DFT results

With r2SCAN+rVV10, we obtain for the reaction TiBr4 → TiBr3* + Br* at a full inhibitor layer of butanethiol (bound by BuSH → C4H9S* + ½ H2; 6.1 per nm²) on clean Cu(111) surface (1.48 nm² cell) (remark: an inhibitor lifts off the surface, over an unknown barrier; includes a rearrangement of the surface; the inhibitors move aside, over an unknown barrier) a Bader net atomic charge of the reacting Cu at the saddle point of 0.18 e, a Bader net atomic charge of the reacting Ti at the saddle point of 1.79 e and a Bader net atomic charge of the reacting Br at the saddle point of -0.54 e.